First-principles data

Crystal & Symmetry & Case & Theory & Density of states N(E) averaged over approximately E_F ± 0.2 eV [states/eV per atom] \\
\hline
LuAuGe & P63mc & on the lattice of LaAuGe & LDA (VWN) & 0.303 \\